Computed values

a (101)-oriented Br4RuSc3 surface [#62] was studied in r2SCAN+rVV10, where its specific surface energy equals 0.16 J m-2.

Within DFT (r2SCAN), a (001)-oriented Ni2ScY surface [#38] (spin polarisation off) is found to have a specific surface energy of 1.07 J m-2.

Within DFT (r2SCAN), CrNb14O15 [Pmmm] is found to have an atomic volume of 12.4 Å3/atom.

The (301) surface of Zr3Si2 [P4/mbm] was studied in DFT (r2SCAN), where its specific surface energy equals 2.16 J m-2.

Within the study of a defect (r2SCAN+rVV10, against HSE06's band edges), Ge-site Ga (GaGe) in B3GeNa [#166] is found to have an energy of formation of the defect with the Fermi energy at the gap centre, in the growth limit that favours it of 0.84 eV.

Within DFT (r2SCAN), the (11-20) surface of W3C2O2 [R-3m] is found to have a workfunction of 4.88 eV.

Rb2LiAlAs2 [Pmma] was studied in HSE06+D3, where its atomic volume equals 27.5 Å3/atom.

Within DFT (r2SCAN), N15V14 [#187] is found to have a crystal density of 6.22 g/cm³, a formation energy with respect to competing phases of 68 meV per atom, an energy of cohesion of 5.97 eV atom⁻¹ and a DOS at the Fermi level of 0.23 per eV per atom.

Within r2SCAN+rVV10, AsCuSe [#62] is found to have a rigidity modulus of 27 GPa and a Young modulus of 71 GPa.

As2Ca2SSeY2 [#139] was studied in r2SCAN+rVV10, where its calculated bandgap energy equals 0.12 eV.

magnesium monoxide [#166] was studied in DFT (r2SCAN), where its total magnetic moment per atom equals 0.00 μB/atom.

Within DFT (r2SCAN), the (110) surface of NiCuZn2 [Fm-3m] is found to have an adsorption energy of CH3 calculated with the r²SCAN functional of 0.82 eV.